First-principles data

When the gas-phase dissociation FeO2 → FeO + O is calculated with PBE0-D3(BJ)//ωB97X-D3(BJ) (remark: not checked against measurements; a ground state's spin is unsure), the bond dissociation energy (BDE) at 0 K is 3.75 eV.
We ran ωB97M-V//ωB97X-D3(BJ) on P2H4 → PH2PH + H (gas phase) (parent molecule: diphosphane) (remark: not checked against measurements) and found that its bond dissociation energy (BDE) at 0 K is 3.35 eV.
When the gas-phase dissociation AlMe(SH) → Al(SH) + CH3 is calculated with PBE0-D3(BJ)//ωB97X-D3(BJ) (remark: not checked against measurements), the bond dissociation energy (BDE) at 0 K is 1.82 eV.
We ran ωB97M-V//ωB97X-D3(BJ) on the gas-phase dissociation IrCp(CO)(CNMe) → Ir(CO)(CNMe) + Cp (CNMe: methyl isocyanide) (remark: not checked against measurements) and found that its bond dissociation energy (BDE) at 0 K is 3.76 eV.
When the gas-phase dissociation In(CF3)2 → In(CF3) + CF3 is calculated with PBE0-D3(BJ)//ωB97X-D3(BJ) (remark: not checked against measurements), the bond dissociation energy (BDE) at 0 K is 0.84 eV.
We ran ωB97M-V//ωB97X-D3(BJ) on the gas-phase dissociation InCl(OMe) → InCl + OCH3 (remark: not checked against measurements) and found that its bond dissociation energy (BDE) at 0 K is 0.98 eV.
We ran r²SCAN-D4//ωB97X-D3(BJ) on the gas-phase dissociation Si(SiMe3)F3 → SiF3 + SiMe3 (remark: not checked against measurements) and found that its bond dissociation energy (BDE) at 0 K is 3.47 eV.
When Co(O)H2 → Co(O)H + H (gas phase) is calculated with CCSD(T)//ωB97X-D3(BJ) (remark: not checked against measurements; some of this molecule's thresholds have a large triples correction; spin-contaminated; a species has a lower, rearranged form; the neutral has a lower form), the bond dissociation energy (BDE) at 0 K is 1.59 eV.
We ran CCSD(T)//ωB97X-D3(BJ) on PtO2 → PtO + O (gas phase) (remark: not checked against measurements; some of this molecule's thresholds have a large triples correction) and found that its bond dissociation energy (BDE) at 0 K is 5.20 eV.
When the gas-phase dissociation Ga(acac) → Ga + acac (acac: acetylacetonato) is calculated with CCSD(T)//ωB97X-D3(BJ) (remark: not checked against measurements), the bond dissociation energy (BDE) at 0 K is 4.33 eV.
When SiH3(OAc) → SiH2(OAc) + H (gas phase) is calculated with CCSD(T)//ωB97X-D3(BJ) (remark: not checked against measurements), the bond dissociation energy (BDE) at 0 K is 3.99 eV.
We ran ωB97M-V//ωB97X-D3(BJ) on the gas-phase dissociation WCpH2 → WH2 + Cp (remark: not checked against measurements; a ground state's spin is unsure) and found that its bond dissociation energy (BDE) at 0 K is 4.33 eV.